1. Ni2Ge in P63/mmc, (10-12) facet, ISPIN = 1: r²SCAN E_surf 1.57 J/m^2
2. Mg5NiPt6 in Immm, (112) facet: r²SCAN E_surf 1.69 J/m^2
3. Sc4TaN5 in I4/m, (001) facet: r²SCAN E_surf 1.42 J/m^2
4. HgAuSeF in P21/m, (100) surface: r²SCAN (remark: perhaps lowered by a distortion) E_surf 0.19 J/m^2
5. Dy5AuTl4 in P4/mmm, (110) surface: r²SCAN E_surf 0.89 J/m^2
6. MgSnP2 in I-42d, (102) surface: r²SCAN E_surf 0.82 J/m^2
7. Ti3NbIn2C2 in P3m1, (10-11) facet: GGA-PBEsol E_surf 2.18 J/m^2
8. Zr3Zn3C in Fd-3m, (100) facet: r²SCAN E_surf 2.10 J/m^2
9. Cu4TiTe4 in I-42m, (105) facet: r²SCAN E_surf 0.50 J/m^2
10. (XeF2)(N2O4) in P-1, (011) facet: r²SCAN+rVV10 E_surf 0.12 J/m^2
11. W2N in P63/mmc, (0001) facet: r²SCAN E_surf 2.47 J/m^2
12. 1:2 ordered perovskite Ba3ZnTa2O9, (10-10) facet: r²SCAN+rVV10 E_surf 1.35 J/m^2